Q: What does r²SCAN+U give for CoMoCl6 (C2)?
A: The enthalpy of formation is -1.06 eV atom⁻¹.

Q: What does r2SCAN give for ordered Ta0.5Nb0.5Co2In (P4/mmm)?
A: The volumetric mass density is 10.30 g/cm3, the energy above the convex hull of competing phases is 37 meV per atom, the E_coh per atom is 4.86 eV atom⁻¹ and the electronic density of states at the Fermi level N(EF) is 0.28 per eV per atom.

Task: estimate the r²SCAN+U+rVV10 result for MnRuBr5 (C2/m).
Answer: V/N 26.9 Å^3/atom

Q: What does HSE06 give for NaReO4 (sodium perrhenate) (I41/a) (remark: relaxed again to a volume 9% larger than its try's)?
A: The bulk modulus K at the HSE06 level is 25 GPa, the modulus of rigidity from HSE06 is 11 GPa and the Young's modulus calculated with HSE06 is 28 GPa.

Task: estimate the r²SCAN+D4 result for 3R-niobium disulfide.
Answer: V/N 20.0 Å^3/atom

Task: estimate the r2SCAN result for Ba2ErRuO6 (Fm-3m).
Answer: current spin polarization along the optimal direction 0.0 %, max. AM spin splitting 0.00 eV and mean altermagnetic band splitting 0.000 eV

Q: What does r2SCAN give for the (001) surface of Zr2CuSb3 (P-4m2)?
A: The surface energy is 0.68 J/m^2.

Q: What does r²SCAN+rVV10 give for ReTcTe4 (P-1)?
A: The calculated monolayer Eg,dir − Eg is 0.16 eV, the isolated-layer ionization energy IE (work function if metallic) is 4.92 eV, the vacuum-level shift from one side of a freestanding layer to the other is 0.00 eV, the calculated bulk-to-monolayer band-gap widening is 0.60 eV and the 2D magnetization M2D of a freestanding layer is 0 μB per nm².

Task: estimate the r2SCAN result for SrMgF4 (strontium magnesium fluoride) (Cmc21).
Answer: volumetric mass density 3.92 g/cm3, energy above the convex hull of competing phases 18 meV per atom and E_coh per atom 5.19 eV atom⁻¹
As measured, SrMgF4 (Cmcm) has a density of 3.9 g/cm³ (X-ray density, X-ray powder diffraction).

Q: What does HSE06 give for Th(SeO3)2 (thorium selenite) (Pnnm)?
A: The calculated band gap is 5.98 eV.

Task: estimate the r2SCAN result for LiBeAl2 (Cmcm).
Answer: V/N 15.0 Å^3/atom

Task: estimate the r²SCAN+U, by a search for non-collinear orders result for NaMoO2 (R-3m).
Answer: net moment μ_net with unconstrained spin directions 0.00 μB per formula unit

Q: What does r2SCAN give for CrMoCl6 (Cm)?
A: The max. atomic moment is 2.72 Bohr magnetons, the magnetization is 0.18 T and the ferromagnetic stabilization energy relative to the lowest competing magnetic order is -52 meV per magnetic atom.

Q: What does PBE give for TaS (R-3m)?
A: The V/N is 21.4 Å^3/atom.

Q: What does r2SCAN give for CeCo3B2 (P6/mmm) (no spin)?
A: The bulk modulus B0 is 225 GPa.

Task: estimate the PBE result for Mg2MnH7 (C2/c).
Answer: V/N 7.4 Å^3/atom

Q: What does r2SCAN give for Fe2Co4BeB2 (I4/mcm)?
A: The volumetric mass density is 7.68 g/cm3, the E_coh per atom is 5.13 eV atom⁻¹ and the electronic density of states at the Fermi level N(EF) is 0.51 per eV per atom.

Task: estimate the HSE06 result for Rb2KYBr6 (P42/m).
Answer: calculated band gap 5.41 eV

Q: What does r²SCAN+rVV10 give for Ra2LuBiO6 (Fm-3m)?
A: The magnetic moment is 0.00 μB per atom.

Q: What does r2SCAN give for BeSiC (Cmcm)?
A: The volumetric mass density is 2.71 g/cm3, the energy above the convex hull of competing phases is 284 meV per atom, the E_coh per atom is 5.32 eV atom⁻¹ and the electronic density of states at the Fermi level N(EF) is 0.05 per eV per atom.

Q: What does r2SCAN give for CsInBr4 (I-4)?
A: The volumetric mass density is 4.05 g/cm3, the energy above the convex hull of competing phases is 13 meV per atom and the E_coh per atom is 2.81 eV atom⁻¹.

Task: estimate the PBE result for YPt2B (I-42d).
Answer: volumetric mass density 11.76 g/cm3, energy above the convex hull of competing phases 333 meV per atom, E_coh per atom 6.06 eV atom⁻¹ and electronic density of states at the Fermi level N(EF) 0.43 per eV per atom

Q: What does r²SCAN+U give for Ni7O8 (Cmmm)?
A: The enthalpy of formation is -1.14 eV atom⁻¹.

Q: What does r²SCAN+rVV10 give for RbBaAlF6 (P63mc)?
A: The volumetric mass density is 4.67 g/cm3, the energy above the convex hull of competing phases is -4 meV per atom and the E_coh per atom is 5.25 eV atom⁻¹.